Q: What does r2SCAN meta-GGA give for interstitial oxygen in amorphous InGaZnO4 quenched at 270 K/ps (at a site where it rests at charge 0 as a peroxide ion, with O bonded to Ga at 1.84 Å, Zn at 2.01 Å, and O bonded to In at 2.13 Å) (remark: a learned potential made the glass; not checked against measurements, and a related check on crystals missed; a single hole may be bound too weakly; one site in one model; a lower form of another sort isn't counted)?
A: The trap depth E_c − E_t (0/-) is 0.63 eV, the trap depth E_c − E_t (-/2-) is 1.04 eV, the acceptor ionization energy (0/-) is 0.61 eV and the trap level E_t − E_v (-/2-) is 0.20 eV.